a rearranged form of amorphous Si3N4 with F and NH, after adsorbing 6.9 HF per nm² (1.16 nm² cell) was studied in r²SCAN+rVV10 (remark: a rebuilt layer, which a real surface needn't reach; one patch of a glass that a learned potential made), where its number of broken back bonds per cell equals 13.

Within r²SCAN+rVV10, Ge(100)(2×1)-H (one H atop each dimer atom) with 3.1 Br per nm² substituted for H (surface unit cell of 1.28 nm²) is found to have a number of broken back bonds per cell of 0.

Cl-substituted SrO-terminated tetragonal SrTiO3(001), initially bare, with 7.4 O per nm² each swapped for 2 Cl (surface unit cell of 1.21 nm²) was studied in r²SCAN+rVV10 (remark: a rebuilt layer, which a real surface needn't reach), where its number of broken back bonds per cell equals 23.

Within r²SCAN+rVV10, the initially bare amorphous Al2O3 surface at an adsorbed HBr coverage of 2.7 nm⁻² (surface unit cell of 1.11 nm²) (remark: a rebuilt layer, which a real surface needn't reach; one patch of a glass that a learned potential made) is found to have a number of broken back bonds per cell of 1.